Computed values

BaSrCa2Au4Zn4 (C2/m) by vdW-DF3-opt1 (remark: doubtful: it includes the strain energy of another functional's geometry) => enthalpy of formation -0.6 eV/atom
Ir2In2B (Immm) by PET-MAD-S 1.6 (machine-learned potential) => enthalpy of formation -0.3 eV/atom
rhombohedral As2BeCs2K2 (#166) by LDA+SOC => enthalpy of formation -0.4 eV/atom
Mg2ZnBN3 (P63/mmc) by optB86b-vdW => enthalpy of formation -0.8 eV/atom
trigonal In2N3Sc (#164) by r2SCAN meta-GGA => enthalpy of formation -0.7 eV/atom
rhombohedral BTeZr2 (#166) by SOGGA => enthalpy of formation -0.8 eV/atom
trigonal Ga3Y2Zn (#156) by optB88-vdW (remark: doubtful: it includes the strain energy of another functional's geometry) => enthalpy of formation -0.6 eV/atom
ScY2LuO6 (P3m1) by HSE06 hybrid DFT => enthalpy of formation -3.6 eV/atom
rhombohedral zinc zirconate (#148) by HSE06 hybrid DFT (remark: doubtful: it includes the strain energy of another functional's geometry) => enthalpy of formation -2.7 eV/atom
tetragonal CuScZnZr (#99) by r2SCAN meta-GGA => enthalpy of formation -0.3 eV/atom
CsAlS2 (C2/c) by r2SCAN+D4 => enthalpy of formation -1.6 eV/atom
half-Heusler RuTeZr by WC => enthalpy of formation -0.7 eV/atom
TaTiCo4Al4 (Cmmm) by DFT-LDA (remark: doubtful: it includes the strain energy of another functional's geometry) => enthalpy of formation -0.3 eV/atom
orthorhombic barium hexafluorostannate (#67) by DFT (PBEsol) => enthalpy of formation -3.0 eV/atom
orthorhombic AsBi3In4 (#25) by r2SCAN meta-GGA => enthalpy of formation -0.1 eV/atom
Zr3C2 (C2/m) by DFT (PBEsol) => enthalpy of formation -0.8 eV/atom
La2OSeF2 (R-3m) by SevenNet-l3i5 (machine-learned potential) => enthalpy of formation -3.5 eV/atom
trigonal As4Ca3Cu2Mg2 (#164) by LAK (remark: doubtful: it includes the strain energy of another functional's geometry) => enthalpy of formation -0.9 eV/atom
Ta2W2CN3 (Pmm2) by MACE-MPA-0 (machine-learned potential) => enthalpy of formation -0.5 eV/atom
triclinic FPS3Se2 (#1) by PET-MAD-S 1.6+D3(BJ) (machine-learned potential) => enthalpy of formation -0.4 eV/atom
tetragonal AuBaCaLa2 (#123) by PET-OMAD-S (machine-learned potential) => enthalpy of formation -0.1 eV/atom
BaZn5 (P6/mmm) by HSE06 hybrid DFT => enthalpy of formation -0.1 eV/atom
rhombohedral CuPd2Sn4 (#166) by DFT-LDA => enthalpy of formation -0.3 eV/atom
monoclinic F6NO2P (#12) by SevenNet-0+D3(BJ) (machine-learned potential) => enthalpy of formation -1.8 eV/atom
orthorhombic HfO4Zn2 (#74) by r2SCAN meta-GGA => enthalpy of formation -2.5 eV/atom
orthorhombic CsFr3H4Pt2 (#38) by r2SCAN meta-GGA => enthalpy of formation -0.4 eV/atom
triclinic AlCu2InS3Se (#1) by r2SCAN meta-GGA => enthalpy of formation -0.8 eV/atom
tetragonal Br2Cl4HfRb2 (#139) by SevenNet-l3i5 (machine-learned potential) => enthalpy of formation -1.9 eV/atom
monoclinic Cd2MgSSeTe (#8) by r2SCAN meta-GGA => enthalpy of formation -0.9 eV/atom
trigonal Ag2S2Sr (#164) by RPA@r2SCAN => enthalpy of formation -1.1 eV/atom
Pb3MgSe4 (R-3m) by DFT-LDA (remark: doubtful: it includes the strain energy of another functional's geometry) => enthalpy of formation -0.8 eV/atom
tetragonal NbNiPd (#107) by r2SCAN meta-GGA => enthalpy of formation -0.3 eV/atom